1. pentavanadium octasulfide in C2/m: hybrid DFT (HSE06) calculated smallest valence-to-conduction band separation at the same k-point 1.10 eV